DFT results

Calculations on Zn diffusion along the Σ5(210)[001] STGB in fcc Al with DFT (r2SCAN) (remark: this method missed its lab check) yield an energy of the substitutional Zn above the most stable state of Zn there of 0.00 eV, an energy of the pair of substitutional Zn and a vacancy on Al sites above the most stable state of Zn there of 0.41 eV and an energy of the Zn interstitial or interstitialcy above the most stable state of Zn there of 0.08 eV.